Computed values

Compound	Symmetry	Theory	Remark	E_form [eV/atom]
V3TaN	Pm-3m, #221	r2SCAN+SOC	-	-0.54
Ba2CaPb3S6	C2/m, #12	LDA	doubtful: it includes the strain energy of another functional's geometry	-1.40
Tl2PdHgF6	C2/m	mBEEF	doubtful: it includes the strain energy of another functional's geometry	-1.70
SrMgPd2	R-3m	HSE06	-	-0.73
TaNi	P4/nmm, #129	MS-B86bl	-	-0.24
Zn5S2Se3	R-3m, #166	PBEsol	-	-0.46
Pb3S2Se	I4/mmm, #139	MACE-MPA-0 (machine-learned potential)	-	-0.55
Rb4ZnAs2	R-3m	r2SCAN	-	-0.57